Calculated properties

When F on O's site next to a vacancy of Y in cubic Y2O3 (Ia-3) (charge -1, spin 1/2, on the Y site with 6 O at a mean 2.28 Å, about C1 symmetry, nucleus: Y with 6 O at 2.21 to 2.37 Å, 2.28 Å from the atom with the most spin) is calculated with DD-PBE0 on HSE06 geometries (remark: this charge is never the stable one; the isotropic part lacks core polarization), the isotropic ⁸⁹Y hyperfine coupling a is 7.64 MHz and the axial ⁸⁹Y hyperfine coupling b (A∥ = a + 2b) is -0.17 MHz.